PBEsol on HSE06 geometries predicts that Cu_Zn in wurtzite ZnO (charge 0, spin 1/2, about Cs symmetry, nucleus: Zn with 4 O at 1.96 to 1.99 Å, 3.17 Å from the atom with the most spin, mean of 2 alike) (remark: not a gapped ground state in this method; its structure isn't quite that of the measured centre) has a CQ(⁶⁷Zn) of -4.21 MHz and a Voronoi spin population of the atom of 0.004 electrons.